Calculated properties

At the r2SCAN+rVV10 level, an unsupported (001) nanosheet comprising 4 cationic layers of m-Hf0.5Zr0.5O2 (P21/c) (Hf and Zr in alternate planes, in-plane lattice relaxed, with areas as cut, bare) (remark: not checked against measurements; the film left that phase as it relaxed, and what it became depends on the search; the k-mesh can miss a band edge) shows an ionisation energy I (mean of top and bottom faces) of 8.43 eV, a χ (mean of both faces) of 3.51 eV and a calculated bandgap energy (counting any surface states) of 4.92 eV.
At the HSE06 on r2SCAN+rVV10 geometries level, a vacuum-separated HfO2 (010) slab containing 6 cation planes and constructed from the non-centrosymmetric orthorhombic structure (space group Pca2_1) (polar axis c, with 2 HF taken up on each face per 26 Å² cell) (remark: this method missed its lab check; sensitive to the arrangement of H; the k-mesh can miss a band edge) shows an ionisation energy I from bulk Ev (mean of top and bottom faces) of 8.73 eV.
According to one-shot HSE06 on r2SCAN+rVV10 orbitals and geometries, an antipolar o-ZrO2 (201) film (Pbca, freestanding, 7 cation layers thick) (indexed on a 10.1 × 5.3 × 5.1 Å cell, bare) (remark: not checked against measurements; the k-mesh can miss a band edge) has an ionisation energy I (mean of top and bottom faces) of 6.78 eV, a χ (mean of both faces) of 1.49 eV and a calculated bandgap energy (counting any surface states) of 5.29 eV.